First-principles data

Within DFT-HSE06, Bi2Ge2O7 (space group Fd-3m) is found to have a computed direct band gap of 4.44 eV and a computed fundamental gap including spin–orbit effects of 3.41 eV.